DFT results

cubic tin dioxide [Fd-3m], (001) surface plane, film thickness 11.2 Å
functional: DFT (r2SCAN)
CBM depth below vacuum: 4.93 eV
experiment: SnO2 (P42/mnm): electron affinity 4.8 eV

monoclinic Ca3HfZr2N6 [C2/m], (100) surface plane, film thickness 7.0 Å
functional: HSEsol
CBM depth below vacuum: 2.09 eV

trigonal ordered Ge0.5Si2.5C [P3m1], (11-20) surface plane, film thickness 8.4 Å
functional: mBEEF
CBM depth below vacuum: 4.76 eV

monoclinic RhPoAt [C2/m], freestanding sheet, 2-layer-thick film
functional: rVV10
CBM depth below vacuum: 4.34 eV

orthorhombic Sr2PtH6 [Cmce], (110) surface plane, film thickness 10.2 Å
functional: vdW-DF-cx
CBM depth below vacuum: 1.79 eV

Sr2ZnPAs, (100) surface slab, ~14 Å thick, indexed on the ordered crystal's axes, outermost P replaced by N
functional: DFT (r2SCAN)
CBM depth below vacuum: 1.86 eV

monoclinic AlBN2 [Pc], (010) surface plane, film thickness 16.9 Å
functional: r2SCAN+rVV10
CBM depth below vacuum: 1.87 eV

tetragonal NaH3ZnO3 [P42bc], (100) surface plane, film thickness 10.7 Å
functional: HSEsol
CBM depth below vacuum: 2.27 eV

AgCd2GaS4 [I-42m], (100) surface, 14.4 Å film
functional: hybrid DFT (HSE06)
CBM depth below vacuum: 4.87 eV

cubic Cs2KIrF6 [Fm-3m], (110) surface plane, film thickness 12.8 Å
functional: HISS
CBM depth below vacuum: 1.39 eV

monoclinic KLiZnO2 [C2/m], (110) surface plane, film thickness 9.4 Å
functional: hybrid DFT (HSE06)
CBM depth below vacuum: 1.42 eV

InGa3Se3S, freestanding sheet
functional: hybrid DFT (HSE06)
CBM depth below vacuum: 3.78 eV

LiTiSi2O6 pyroxene, (001) surface plane, film thickness 5.0 Å
functional: HSE12
CBM depth below vacuum: 4.01 eV

AgTlO2 [R-3m], (11-20) surface, 3.4 Å film
functional: DFT (LDA)
CBM depth below vacuum: 5.44 eV

tetragonal YScN2 [I41/amd], (110) surface plane, film thickness 13.3 Å
functional: HSEsol
CBM depth below vacuum: 2.20 eV

LaRhNP [P4/nmm], (100) surface, 3.9 Å film
functional: DFT (r2SCAN)
CBM depth below vacuum: 2.78 eV

orthorhombic K3H2F [Immm], (100) surface plane, film thickness 7.7 Å
functional: DFT-PBEsol
CBM depth below vacuum: 0.77 eV

TaVO5 [P4/n], (100) surface, 6.8 Å film
functional: DFT-PBEsol
CBM depth below vacuum: 5.08 eV

tetragonal Pb4CdS5 [I4/m], (001) surface plane, film thickness 11.7 Å
functional: DFT-PBEsol
CBM depth below vacuum: 3.17 eV

Ag2PdF4, (010) surface slab, thickness: approx. 9 Å, indexing: ordered cell
functional: r2SCAN-L
CBM depth below vacuum: 4.63 eV

monoclinic ordered Cd0.4Zn0.6S [C2], (100) surface plane, film thickness 4.4 Å
functional: hybrid DFT (HSE06)
CBM depth below vacuum: 4.25 eV

trigonal CdZn3Se3Te [P3m1], (11-20) surface plane, film thickness 8.2 Å
functional: HISS
CBM depth below vacuum: 3.43 eV

CsAsH [C2/m], (010) surface, 11.3 Å film
functional: HSEsol
CBM depth below vacuum: 1.46 eV

Zn4S3Te [R3m], (11-20) surface, 7.8 Å film
functional: r2SCAN+D3(BJ)-ATM
CBM depth below vacuum: 3.32 eV